1. In5As2Sb3 (space group Cm), neutral As vacancy (site 1 of 2), 30-atom cell: r²SCAN mean outward NN displacement Δr around the defect -0.308 Å, max. displacement of host atoms 0.964 Å
2. Hf1 O1 S1 Ti1 (space group P3m1, no. 156), neutral missing O atom, 36-atom host supercell: PBEsol mean outward NN displacement Δr around the defect 0.025 Å, max. displacement of host atoms 0.066 Å
3. NbMoSe2Te2 (space group P-6m2), neutral Nb vacancy, 24-atom cell: rev-vdW-DF2 mean outward NN displacement Δr around the defect 0.062 Å, max. displacement of host atoms 0.095 Å
4. Ge3 Sn1 (space group P6_3mc, no. 186), neutral Ge-on-Sn antisite defect, 32-atom host supercell: PBEsol mean outward NN displacement Δr around the defect -0.115 Å, max. displacement of host atoms 0.134 Å
5. C1 Ge2 Si5 (space group Pm, no. 6), neutral missing C atom, 32-atom host supercell: PBE mean outward NN displacement Δr around the defect -0.212 Å, max. displacement of host atoms 1.930 Å
6. rhombohedral graphite (C) (space group R-3m), neutral C vacancy, 32-atom cell: rev-vdW-DF2 mean outward NN displacement Δr around the defect 0.028 Å, max. displacement of host atoms 0.029 Å
7. VWMoSi6 (space group Fmm2), neutral Si vacancy (next to 1 Mo, 5 Si, 3 V and 1 W), 27-atom cell: PBE mean outward NN displacement Δr around the defect 0.000 Å, max. displacement of host atoms 0.090 Å
8. Al1 Ga1 Mo6 (space group Pm-3, no. 200), neutral Al-on-Ga antisite defect, 32-atom host supercell: PBEsol mean outward NN displacement Δr around the defect 0.000 Å, max. displacement of host atoms 0.004 Å
9. O6 Te1 W1 (space group R-3, no. 148), neutral missing W atom, +1% biaxial strain in the (0001) plane of the ordered structure, 32-atom supercell: PBE mean outward NN displacement Δr around the defect -0.092 Å, max. displacement of host atoms 0.207 Å
10. Ga3AlN3As (space group P3m1), neutral N vacancy (site 3 of 3), 32-atom cell: PBE mean outward NN displacement Δr around the defect -0.244 Å, max. displacement of host atoms 0.945 Å
11. Al1 La6 Mg1 (space group P4/mmm, no. 123), neutral missing Al atom, 32-atom host supercell: PBEsol mean outward NN displacement Δr around the defect 0.049 Å, max. displacement of host atoms 0.166 Å
12. As1 Ga2 P1 (space group P-4m2, no. 115), neutral P-on-As antisite defect, 32-atom host supercell: PBE mean outward NN displacement Δr around the defect -0.063 Å, max. displacement of host atoms 0.066 Å
13. zinc blende ZnS, neutral missing Zn atom, 32-atom host supercell: LDA mean outward NN displacement Δr around the defect -0.116 Å, max. displacement of host atoms 0.116 Å
14. Al1 Ga3 O6 (space group Cm, no. 8), neutral Al-on-Ga antisite defect (site 1 of 3), 30-atom host supercell: PBEsol mean outward NN displacement Δr around the defect -0.058 Å, max. displacement of host atoms 0.081 Å
15. Ba1 Ge2 O6 Sr1 (space group P4/mmm, no. 123), neutral Ge-on-Sr antisite defect, 40-atom host supercell: PBEsol mean outward NN displacement Δr around the defect 0.012 Å, max. displacement of host atoms 0.116 Å
16. Al5 Rh1 (space group Amm2, no. 38), neutral Rh-on-Al antisite defect (site 3 of 5), 36-atom host supercell: PBEsol mean outward NN displacement Δr around the defect -0.022 Å, max. displacement of host atoms 0.237 Å
17. Ge1 Si3 (space group P3m1, no. 156), neutral missing Si atom (next to 1 Ge and 3 Si), 36-atom simulation cell, -1.5% equibiaxial strain parallel to (0001): PBE mean outward NN displacement Δr around the defect -0.205 Å, max. displacement of host atoms 0.421 Å
18. Ga1 In1 N2 (space group P-4m2, no. 115), neutral missing In atom, 32-atom host supercell: PBEsol mean outward NN displacement Δr around the defect 0.120 Å, max. displacement of host atoms 0.142 Å
19. N1 Ru1 Ta1 (space group P4/nmm, no. 129), neutral Ru-on-Ta antisite defect, 24-atom host supercell: PBE mean outward NN displacement Δr around the defect 0.097 Å, max. displacement of host atoms 0.347 Å
20. Sn2Ge3SiN8 (space group Cm), neutral N vacancy (site 5 of 6), 28-atom cell: PBEsol mean outward NN displacement Δr around the defect -0.008 Å, max. displacement of host atoms 0.294 Å
21. CdZnTe2 (space group R3m), neutral Te vacancy (next to 1 Cd and 3 Zn), 28-atom cell: r²SCAN mean outward NN displacement Δr around the defect -0.002 Å, max. displacement of host atoms 1.415 Å
22. zinc-blende GaSb (space group F-43m), neutral Ga vacancy, 32-atom cell: r²SCAN mean outward NN displacement Δr around the defect -0.333 Å, max. displacement of host atoms 0.333 Å
23. Mo1 N3 W2 (space group P-6m2, no. 187), neutral missing Mo atom, 24-atom host supercell: LDA mean outward NN displacement Δr around the defect 0.023 Å, max. displacement of host atoms 0.075 Å
24. Hf1 N6 Ti2 Zr3 (space group P-3m1, no. 164), neutral missing Ti atom, 48-atom host supercell: PBEsol mean outward NN displacement Δr around the defect 0.100 Å, max. displacement of host atoms 0.102 Å